- GaSeTeTl (Fmmm, no. 69), uniaxially strained by +2% along [100]: PBE electron band mass 0.48 m₀